DFT results

Sc₂Mg₂Zr [#139]; r²SCAN; ΔH_f: 0.0 eV atom⁻¹